Calculated properties

Sn2PtPd9 (P4/mmm, No. 123) by r²SCAN -> nearest neighbours (Pd–Sn) 2.78 Å, nearest neighbours (Pd–Pd) 2.79 Å, nearest neighbours (Pd–Pt) 2.79 Å
AgSb2F11 (I4/mcm, No. 140) by r²SCAN -> nearest neighbours (Sb–F) 1.86 Å, nearest neighbours (Ag–F) 2.61 Å
BaSr2MgI8 (P2/m) by r²SCAN+rVV10 -> nearest neighbours (Mg–I) 2.92 Å, nearest neighbours (Sr–I) 3.26 Å, nearest neighbours (Ba–I) 3.38 Å
Os2NbTaLi2Si2 (P-4m2, No. 115) by r²SCAN -> nearest neighbours (Li–Nb) 2.61 Å, nearest neighbours (Li–Si) 2.61 Å, nearest neighbours (Os–Si) 2.62 Å, nearest neighbours (Ta–Os) 2.62 Å
SnZnAu2 (Pmmn, No. 59) by r²SCAN -> nearest neighbours (Au–Zn) 2.66 Å, nearest neighbours (Au–Sn) 2.82 Å
CrPb2Cl6 (P21/c, No. 14) by r²SCAN+U+rVV10 -> nearest neighbours (Cr–Cl) 2.41 Å, nearest neighbours (Pb–Cl) 2.81 Å
Ir8Ni3 (C2/m, No. 12) by r²SCAN -> nearest neighbours (Ni–Ir) 2.63 Å, nearest neighbours (Ir–Ir) 2.64 Å
quasi-skutterudite Sn13Ir4Sr3 by r²SCAN -> nearest neighbours (Ir–Sn) 2.69 Å, nearest neighbours (Sn–Sn) 3.01 Å, nearest neighbours (Sr–Sn) 3.47 Å
C14H13ClCuN2O6 (P-1, No. 2) by r²SCAN+rVV10 -> nearest neighbours (Cu–Cl) 2.22 Å
C11H8N4O7 (P-1, No. 2) by r²SCAN+rVV10 -> nearest neighbours (H–N) 1.04 Å, nearest neighbours (C–H) 1.08 Å, nearest neighbours (O–N) 1.23 Å, nearest neighbours (C–O) 1.24 Å, nearest neighbours (C–C) 1.37 Å
C13H15ClN2O6 (P21, No. 4) by r²SCAN+rVV10 -> nearest neighbours (H–O) 0.99 Å, nearest neighbours (H–N) 1.02 Å, nearest neighbours (C–H) 1.08 Å, nearest neighbours (C–O) 1.21 Å, nearest neighbours (O–N) 1.22 Å, nearest neighbours (C–C) 1.38 Å
C10H20ClNO3 (Cc, No. 9) by r²SCAN+rVV10 -> nearest neighbours (H–O) 0.98 Å, nearest neighbours (C–H) 1.08 Å, nearest neighbours (C–O) 1.21 Å, nearest neighbours (C–N) 1.49 Å, nearest neighbours (H–Cl) 1.96 Å
Ga4ZnIr (I4/mcm, No. 140) by r²SCAN -> nearest neighbours (Ir–Zn) 2.47 Å, nearest neighbours (Ir–Ga) 2.63 Å
Be2Mn (P63/mmc, No. 194) by r²SCAN -> nearest neighbours (Be–Be) 2.13 Å, nearest neighbours (Mn–Be) 2.51 Å
C15H10N2S (P-1, No. 2) by r²SCAN+rVV10 -> nearest neighbours (H–N) 1.03 Å, nearest neighbours (C–H) 1.08 Å, nearest neighbours (C–N) 1.16 Å, nearest neighbours (C–C) 1.39 Å, nearest neighbours (C–S) 1.74 Å
Nb2V3Si4 (P21/c) by r²SCAN -> nearest neighbours (Si–Si) 2.36 Å, nearest neighbours (V–Si) 2.37 Å, nearest neighbours (Nb–Si) 2.61 Å
Ir12SrB6 (R-3m, No. 166) by r²SCAN -> nearest neighbours (Ir–B) 2.22 Å, nearest neighbours (Sr–B) 3.34 Å
NiAg3Na3F8 (R-3m, No. 166) by r²SCAN+U -> nearest neighbours (Ni–F) 2.02 Å, nearest neighbours (Na–F) 2.25 Å, nearest neighbours (Ag–F) 2.48 Å
AmGa4BaO8 (Imm2, No. 44) by r²SCAN -> nearest neighbours (Ga–O) 1.85 Å, nearest neighbours (Am–O) 2.51 Å, nearest neighbours (Ba–O) 2.78 Å
Na2MnAsO7C (P21/m, No. 11) by r²SCAN+U -> nearest neighbours (C–O) 1.25 Å, nearest neighbours (As–O) 1.67 Å, nearest neighbours (Mn–O) 1.93 Å, nearest neighbours (Na–O) 2.23 Å
Sn2Ga4CoLa2 (I4/mmm, No. 139) by r²SCAN -> nearest neighbours (Co–Ga) 2.50 Å, nearest neighbours (Co–Sn) 2.59 Å, nearest neighbours (La–Ga) 3.25 Å
Al2PdFe2B2 (Cmmm, No. 65) by r²SCAN -> nearest neighbours (B–B) 1.75 Å, nearest neighbours (Fe–B) 2.15 Å, nearest neighbours (Al–B) 2.26 Å, nearest neighbours (Pd–Al) 2.62 Å
Pd2IrZr (P4/mmm, No. 123) by r²SCAN -> nearest neighbours (Pd–Pd) 2.79 Å, nearest neighbours (Zr–Ir) 2.79 Å
C24H28Cl4N4O4Pt (P-1, No. 2) by r²SCAN+rVV10 -> nearest neighbours (N–H) 1.02 Å, nearest neighbours (H–C) 1.08 Å, nearest neighbours (C–O) 1.22 Å, nearest neighbours (N–C) 1.28 Å, nearest neighbours (C–C) 1.38 Å, nearest neighbours (N–Pt) 2.02 Å